Q: What does hybrid DFT (HSE06) give for Tl2Ge2S3 (R-3m, rhombohedral)?
A: The computed band gap is 0.00 eV.

Q: What does DFT (r2SCAN) give for PaPt2Sn (Fm-3m, cubic)?
A: The density is 15.21 g/cm³, the energy above competing phases is 113 meV/atom, the cohesive energy is 6.05 eV/atom and the states at Fermi level is 1.02 per eV per atom.